Calculated properties

compound & symmetry & theory & bulk modulus [GPa] \\
\hline
Hf6N2O & P-31m & DFT (PBEsol) & 191 \\
hexagonal N$_6$VW$_5$ & P$\bar{6}$m2, no. 187 & DFT (PBEsol) & 395 \\